First-principles data

## one Au adatom on the S-terminated face of free-standing Janus MoSSe monolayer (2H phase)
HSE results
remark: such values missed their lab check
(1+/0) charge transition level above the VBM: 0.86 eV
(1+/0) charge transition level below the CBM: 1.25 eV
vacuum-aligned ε(+1/0): -5.21 eV
(0/1−) charge transition level above the VBM: 2.24 eV
(0/1−) charge transition level below the CBM: -0.14 eV
vacuum-aligned ε(0/-1): -3.83 eV

## bare Cu(111) slab, reaction Ta(NMe2)5 → Ta(NMe2)4* + NMe2* (Ta(NMe2)5 = pentakis(dimethylamido)tantalum) at a full inhibitor layer of acetylacetone (enol) (bound by Hacac → C5H7O2* + ½ H2; 2.7 per nm²), less one molecule per cell,, 1.48 nm² cell
optB88-vdW//r²SCAN+rVV10 results
remark: not checked against measurements; the inhibitors move aside, over an unknown barrier
final-state energy with products adsorbed, relative to reactants at infinite separation: 0.50 eV

## Ru in P63/mmc, free-standing 0.64 nm thick (0001) film, 3 atomic layers, with 7.9 Cl atoms/nm² adsorbed in an ordered layer on the top face
PBEsol on rescaled r²SCAN geometries results
remark: this method missed its lab check on elements' work functions
WF (avg. of top and bottom faces): 5.17 eV

## sapphire (Al2O3), defect pair of a carbon substitutional on aluminum and a hydrogen interstitial, charge -1, spin 1/2, about C1 symmetry, nucleus: Al with 6 O at 1.84 to 2.13 Å, 3.08 Å from the atom with the most spin
PBEsol on HSE06 geometries results
remark: this charge is never the stable one
²⁷Al nuclear quadrupole coupling constant (NQCC): 4.99 MHz
spin-up minus spin-down electron count in the atom's Voronoi cell: 0.006 electrons

## Si(100)-(2×1), with one H on each dimer atom, etch step (*Ge)2(*SiH)SiH + H2O2(g) → (*Ge)2SiH(OH) + *SiH(OH) (H2O2 breaking the Si-Si dimer bond; Ge in place of two of the site's Si neighbours), 1.18 nm² cell
r²SCAN+rVV10 results
zero-point vibrational energy correction to the adsorption energy before reaction: 0.03 eV

## ZnMe2 adsorbed on amorphous InGaZnO4 with 6.9 OH per nm², coverage 0.86 per nm², intact
r²SCAN+rVV10 results
remark: not checked against measurements; one small patch, and a learned potential made the glass; the surface is metastable, as it has a lower form
energy of adsorption, negative when adsorption is favorable: -1.02 eV

## monoclinic HfO2 with a fluorinated (001) face carrying bridging fluorine at an areal density of 7.6 nm⁻², Cl atom (bonded to Mo, and to Hf of the surface) of intact adsorbed MoO2Cl2, coverage 0.95 per nm²
HSE06 ΔSCF on r²SCAN+rVV10 geometries results
remark: its lab check passed, but had no case like this; one of several forms of this termination; the surface is metastable, as it has a lower form; partly dissociated, with a bond stretched by over 18%
chlorine 2p3/2 ionisation energy referred to the adsorbate-free surface's vacuum level after calibration against a single measured line: 204.51 eV

## a-Ga-Zn-O (Ga:Zn = 1:1) containing an H_i defect, 162-atom sample no. 6
r²SCAN + transition-state theory results
remark: a learned potential made the glass; not checked against measurements
DH/DD at 100 °C: 3.0
DH/DD at 200 °C: 2.3
DH/DD at 300 °C: 1.9
DH/DD at 400 °C: 1.7

## gas-phase Ti(SiCl3)Cl3 fragmentation yielding TiCl3 and SiCl3
B2GP-PLYP-D3(BJ)//ωB97X-D3(BJ) results
remark: not checked against measurements
BDE(0 K): 2.00 eV

## H interstitial in amorphous Ga2O3, 180-atom sample no. 2
r²SCAN results
remark: a learned potential made the glass; the activation energy is too high, to judge by measurements
effective long-range hopping barrier with the deepest site as energy zero, charge +1: 1.24 eV

## a-SiO2 (4.1 OH/nm²), Si atom (in C6H14NSi; bonded to N and 2 C, and to O of the surface) of the adsorbed product of the step O-H* + SiMe3(NC4H8) → O-SiMe2(NC4H8)* + CH4, coverage 0.69 per nm²
r²SCAN+rVV10 results
remark: one small patch, and a learned potential made the glass; the surface is metastable, as it has a lower form; the product may have lower forms
Si-N bond distance: 1.76 Å
shortest Si–C bond length: 1.85 Å
largest bond length d(Si–C): 1.86 Å
Si(adsorbate)-O(surface) bond distance: 1.64 Å
height h above the top non-H atom of the adsorbate-free slab: 0.9 Å

## vacuum-separated Hf0.5Zr0.5O2 (110) slab containing 8 cation layers and constructed from the monoclinic structure (space group P21/c), Hf and Zr in alternate planes, at +3% biaxial strain, bare
HSE06 on r²SCAN+rVV10 geometries results
remark: not checked against measurements; the k-mesh can miss a band edge
IP (average of both sides): 6.80 eV
electron affinity averaged over both surfaces: 1.68 eV
calculated band-gap energy (counting any surface states): 5.12 eV

## H interstitial in 1:4:1 (In:Ga:Zn) amorphous In-Ga-Zn oxide, 174-atom sample no. 4
DD-PBE0 + transition-state theory with r²SCAN prefactors results
remark: a learned potential made the glass; the activation energy is too high, to judge by measurements
log10(D [cm²/s]) (q = +1, T = 100 °C): -23.1
log10(D [cm²/s]) (q = +1, T = 200 °C): -18.6
log10(D [cm²/s]) (q = +1, T = 300 °C): -15.7
log10(D [cm²/s]) (q = +1, T = 400 °C): -13.6

## Ir(111) with 1.0 F per nm² on its terrace, etch step *IrF2 + *F → IrF3(g) (the Ir is an adatom, and takes F from the terrace), 1.02 nm² cell
transition-state theory on rev-vdW-DF2//r²SCAN+rVV10 results
remark: not checked against measurements; a higher saddle may lie on the way; the products lie above the transition state; the saddle may be that of another motion
log10 of the rate coefficient for barrier crossing in s⁻¹ at 25 °C: 9.8
log10 of the rate coefficient for barrier crossing in s⁻¹ at 250 °C: 10.9
log10 of the rate coefficient for barrier crossing in s⁻¹ at 600 °C: 11.5

## unmodified platinum (111), ordered monolayer of the thiol C18H38S (R-SH → RS* + ½ H2, R = octadecyl), 5 molecules per nm², 1 per cell
r²SCAN+rVV10 on rev-vdW-DF2 geometries results
remark: this kind of calculation missed its lab check; such changes were mostly too negative
ΔWF upon coating: -2.44 eV

## loss of one H atom from adsorbed AlHBr to the Mo(110) surface, leaving AlBr* and H*
harmonic transition-state theory on RPBE//rev-vdW-DF2 results
remark: a bond is so stretched that an adsorbate may be little more than its pieces
log10(k1/s⁻¹), forward step, T = 200 °C: 13.0
log10(k1/s⁻¹), forward step, T = 300 °C: 13.1
log10(k1/s⁻¹), forward step, T = 400 °C: 13.1

## splitting of adsorbed C2 into 2 adsorbed carbon atoms on the (111) surface of nickel
r²SCAN+rVV10//rev-vdW-DF2 results
remark: the same calculation in rev-vdW-DF2 missed its lab check
Ea from the adsorbed reactant: 1.79 eV

## amorphous Si3N4 with surface densities of 4.3 NH2 and 4.3 NH per nm², MoCl5 adsorbed on a full inhibitor layer of benzoic acid (bound by PhCOOH + NH2* → C7H5O2* + NH3; 4.3 per nm²), 1.16 nm² cell
HSE06-D3(BJ)//r²SCAN+rVV10 results
remark: not checked against measurements; its electronic state is in doubt; one patch of a glass that a learned potential made; the slab has a lower form
adsorption energy of the intact molecule, negative when bound: -0.56 eV

## antiparallel bilayer of WSi2N4 on MoSi2N4 with its upper layer shifted 5/12 of the cell's long diagonal from AbBcBbA AcCbCcA stacking, sites lettered from the bottom, anions in capitals, strained to a common lattice, AbBcBbA BaAcAaB is at 1/3
r²SCAN+rVV10 results
remark: not checked against measurements
energy relative to AbBcBbA BaAcAaB stacking: 14.12 meV per unit cell
interlayer separation measured between the facing planes of atoms: 2.974 Å
electrostatic potential offset between vacuum plateaus (top minus bottom): 0.8 mV

## monoclinic ZrO2 in P21/c, Ti on Zr's site next to interstitial O, charge +2, C1 symmetry, local vibrational mode: the only one
PBEsol at r²SCAN's lattice results
remark: its lab check passed, but had no case like this
ν_harm: 841 cm⁻¹

## product adduct of W(OSiH2OSiH2OH)F5 and HF resulting from the gas-phase reaction between WF6 and HOSiH2OSiH2OH, singlet; path: proton relay through the neighboring OH; second reactant: a molecular model of a pair of neighbouring silanols; surface modeled: silica
ωB97X-D3(BJ) results
W-F bond length (bond that breaks during the reaction): 4.02 Å
Mayer bond order of the W–F bond broken in the reaction: 0.03
H-O distance (shorter bond that the reaction breaks): 1.70 Å
H-O Mayer bond order (shorter bond that the reaction breaks): 0.09
H-O distance (longer bond that the reaction breaks): 3.43 Å
H-O Mayer bond order (longer bond that the reaction breaks): 0.00

## reaction Ta((CH3)3CN)(N(CH3)2)* → Ta((CH3)3CN)* + N(CH3)2* on Al-terminated Al3Ta(110)
rev-vdW-DF2 results
remark: this method missed its lab check; an earlier saddle may be higher
Ea from the adsorbed reactant: 1.13 eV

## Ag_ad on free-standing ML 2H-MoS2
rev-vdW-DF2 results
remark: not checked against measurements
neutral-state formation energy with face-centred cubic silver as the reference phase: 2.04 eV

## cubic TiN in Fm-3m, oxygen trapped by the nitrogen vacancy, O next to 6 Ti, including the vacancy's formation, O taken from H2O with release of H2, removed N referred to the pure element
RPBE on rescaled r²SCAN geometries results
remark: not checked against measurements
energy of solution ΔE_sol (ZPE not included): 0.73 eV
ZPE-corrected solution energy (ZPE from r2SCAN): 0.51 eV